Simulation summary

crystal & system & theory & remark & d(Ni–N) in the adsorbate [angstrom] & d(N–O) in the adsorbate [angstrom] \\
\hline
NiCp(NO) adsorbed on Ni-terminated δ-Ni2Si(100) (axes b < a < c) precovered with 2.9 N(CH3)2 per nm² & 1.05 nm² cell & rev-vdW-DF2 & the layer rearranges into a higher form than its reference, and a lower one may exist; an adsorbate's ring lies on the surface, and has nearly left its metal & 1.84 & 1.21 \\